First-principles data

We ran the RPA on a second structure type (on r2SCAN's orbitals) on NiRhAs (P4/nmm) and found that its ΔE_RPA (half-Heusler) is 122 meV atom⁻¹.